First-principles data

gaseous Hf(SiH3)(NMe2)2, name: bis(dimethylamido)(silyl)hafnium by ωB97M-V//ωB97X-D3(BJ) (remark: not checked against measurements) => adiabatic ionization potential 5.70 eV